When interstitial Si (Si_i) diffusion in GaAs (charge state +2) is calculated with RPA+ on r2SCAN's orbitals, the ΔE_m for three-dimensional migration is 1.00 eV.